Simulation summary

We ran PBEsol+SOC on FeO6Sn2Zn in R3 and found that its density of states within about 0.2 eV of the Fermi level is 0.503 states/eV per atom, its largest spin moment on one atom is 3.632 μB and its largest orbital moment on one atom, in size is 0.126 μB.
We ran DFT (r2SCAN) on AlMoV4 in P4/mmm and found that its density of states within about 0.2 eV of the Fermi level is 0.777 states/eV per atom.
We ran r²SCAN+D4 on CdCuMgSe4Zn in I-4 and found that its density of states within about 0.2 eV of the Fermi level is 0.679 states/eV per atom.
We ran DFT (PBEsol) on SeSnTe in P-3m1 (in the PtSeTe lattice) and found that its density of states within about 0.2 eV of the Fermi level is 0.465 states/eV per atom.
When BaGe2PdSi in I4mm (+3% isotropic strain within the (100) plane) is calculated with MS0, the density of states within about 0.2 eV of the Fermi level is 0.356 states/eV per atom, the energy relative to the unstrained cell is 12.63 meV/atom and the mean in-plane stress, positive in tension is 2.943 GPa.
When 2H-vanadium(IV) sulfide is calculated with r²SCAN+rVV10+SOC, the density of states within about 0.2 eV of the Fermi level is 0.157 states/eV per atom, the largest spin moment on one atom is 1.006 μB and the largest orbital moment on one atom, in size is 0.007 μB.
When InPtV6 in Pm-3 is calculated with MS-PBEl (remark: doubtful: the average over energy may be far from the value at the Fermi level itself, and can even change the other way), the density of states within about 0.2 eV of the Fermi level is 1.209 states/eV per atom.
When Ti2W in I4/mmm (-1.5% isotropic strain within the (001) plane) is calculated with hybrid DFT (HSE06), the density of states within about 0.2 eV of the Fermi level is 1.096 states/eV per atom, the mean Fermi velocity is 3.506 10⁵ m/s, the energy relative to the unstrained cell is 4.709 meV/atom and the mean in-plane stress, positive in tension is -3.296 GPa.
We ran BEEF-vdW on Ba2SbZnN in P4/mmm and found that its density of states within about 0.2 eV of the Fermi level is 0.559 states/eV per atom.
We ran DFT (r2SCAN) on Hf2MoN in Immm and found that its density of states within about 0.2 eV of the Fermi level is 0.621 states/eV per atom and its mean Fermi velocity is 3.050 10⁵ m/s.
We ran r²SCAN+rVV10 on Co8Sn in I4/mmm and found that its density of states within about 0.2 eV of the Fermi level is 0.662 states/eV per atom, its spin polarisation near the Fermi level is -53.92 % and its largest spin moment on one atom is 1.865 μB.
We ran MS-PBEl on alpha-Ti in P63/mmc (-2% uniaxial strain along [0001]) and found that its density of states within about 0.2 eV of the Fermi level is 0.954 states/eV per atom, its mean Fermi velocity is 3.118 10⁵ m/s, its energy relative to the unstrained cell is 3.636 meV/atom and its uniaxial stress, positive in tension is -2.888 GPa.